We ran r²SCAN+rVV10 shifted to the HSE06 gap on Al₂Se₂S [I4₁md, #109] and found that its refractive index at long wavelengths is 2.15, its electronic permittivity is 4.64, its refractive index at 589 nm is 2.23, its birefringence at long wavelengths is 0.005, its birefringence at 589 nm is 0.003 and its Abbe number is 20.
We ran r²SCAN shifted to the HSE06 gap on Th₄Cm₃O₁₄ [C2/m, #12] and found that its refractive index at long wavelengths is 2.37, its electronic permittivity is 5.61, its refractive index at 589 nm is 2.49, its birefringence at long wavelengths is 0.027, its birefringence at 589 nm is 0.154 and its onset of direct absorption at 1 per μm is 1.49 eV.
When RbScW2O8 [P-3m1] is calculated with r²SCAN shifted to the HSE06 gap, the refractive index at long wavelengths is 1.77, the electronic permittivity is 3.12, the refractive index at 589 nm is 1.80, the birefringence at long wavelengths is 0.037, the birefringence at 589 nm is 0.038 and the Abbe number is 37.
We ran r²SCAN+rVV10 shifted to the HSE06 gap on BiInSeS₂ [P2₁/m, #11] and found that its refractive index at long wavelengths is 3.14, its electronic permittivity is 9.83, its refractive index at 589 nm is 3.75, its birefringence at long wavelengths is 0.296, its birefringence at 589 nm is 0.536 and its onset of direct absorption at 1 per μm is 2.15 eV.
When BaCdSbF [P4/nmm, #129] is calculated with r²SCAN+rVV10 shifted to the HSE06 gap, the refractive index at long wavelengths is 2.92, the electronic permittivity is 8.55, the refractive index at 589 nm is 3.48, the birefringence at long wavelengths is 0.211, the birefringence at 589 nm is 0.508 and the onset of direct absorption at 1 per μm is 2.29 eV.
When RbLiScBr₅ [C2/c, #15] is calculated with r²SCAN+rVV10 shifted to the HSE06 gap, the refractive index at long wavelengths is 1.80, the electronic permittivity is 3.25, the refractive index at 589 nm is 1.85, the birefringence at long wavelengths is 0.013, the birefringence at 589 nm is 0.014 and the Abbe number is 22.
We ran r²SCAN+U shifted to the HSE06 gap on SrBiMnSbO6 [Pc] and found that its refractive index at long wavelengths is 2.12, its electronic permittivity is 4.49, its refractive index at 589 nm is 2.19, its birefringence at long wavelengths is 0.043, its birefringence at 589 nm is 0.048 and its Abbe number is 23.
We ran r²SCAN shifted to the HSE06 gap on Ba₂HgF₆ [Immm, #71] and found that its refractive index at long wavelengths is 1.58, its electronic permittivity is 2.51, its refractive index at 589 nm is 1.60, its birefringence at long wavelengths is 0.004, its birefringence at 589 nm is 0.004 and its Abbe number is 56.
We ran r²SCAN+rVV10 shifted to the HSE06 gap on BaCaMgAs₂ [Cmc2₁, #36] and found that its refractive index at long wavelengths is 2.84, its electronic permittivity is 8.07, its refractive index at 589 nm is 3.40, its birefringence at long wavelengths is 0.070, its birefringence at 589 nm is 0.178 and its onset of direct absorption at 1 per μm is 1.91 eV.
We ran r²SCAN+rVV10 shifted to the HSE06 gap on Np2BrCl5 [Pm] and found that its refractive index at long wavelengths is 1.94, its electronic permittivity is 3.78, its refractive index at 589 nm is 1.98, its birefringence at long wavelengths is 0.053, its birefringence at 589 nm is 0.059 and its Abbe number is 34.
When MgMn2WO6 [P21/c] is calculated with r²SCAN+U shifted to the HSE06 gap, the refractive index at long wavelengths is 2.19, the electronic permittivity is 4.80, the refractive index at 589 nm is 2.29, the birefringence at long wavelengths is 0.052, the birefringence at 589 nm is 0.059 and the Abbe number is 15.
When K₃In₂As₃ [Cmce, #64] is calculated with r²SCAN+rVV10 shifted to the HSE06 gap, the refractive index at long wavelengths is 2.78, the electronic permittivity is 7.71, the refractive index at 589 nm is 3.32, the birefringence at long wavelengths is 0.228, the birefringence at 589 nm is 0.540 and the onset of direct absorption at 1 per μm is 1.58 eV.